r2SCAN meta-GGA predicts that Mo_Al substitution at the (112)[1-10] STGB in θ-CuAl2 (solute concentration per unit boundary area: 1.21 nm⁻²) (remark: may include another fault beside the boundary; a lower structure may exist) has a shortest Mo-Al distance of 2.68 Å, a shortest Mo-Cu distance of 2.77 Å and an expansion normal to the boundary, relative to the clean one of -0.05 Å.